Calculated properties

| Crystal | Case | Functional | Remark | Result |
|---|---|---|---|---|
| C on O's site with added H near the interface of amorphous SiO2 on amorphous InGaZnO4 (model 2) | z = 3.7 Å into amorphous InGaZnO4, with z = 0 at interface 1 | HISS | one site in one model; includes a wider rearrangement of the stack; an unsure charge correction; not checked against measurements | binding energy of H relative to a free H atom (positive if bound), Fermi level at the CBM of amorphous InGaZnO4 4.95 eV |
| Si on Ga's site with added H near the interface of Al2O3 on Al0.25Ga0.75N(0001) | depth 3.4 Å in the Al0.25Ga0.75N, Ga-polar (0001) face against Al2O3, interface 1 | HISS | one site in one model; not checked against measurements | H binding energy Eb (free-atom reference, positive if bound, EF at the Al0.25Ga0.75N CBM) 1.79 eV |
| B_C + H near the SiO2/4H-SiC interface on the (11-20) face | 2.2 Å deep in the 4H-SiC, measured from interface 1 | hybrid DFT (HSE06) | one site in one model; includes a wider rearrangement of the stack; not checked against measurements | energy gain on capture of a free H atom (positive if bound) without change of the charge state +1 2.18 eV; energy gain on capture of a free H atom (positive if bound) without change of the charge state 0 3.14 eV |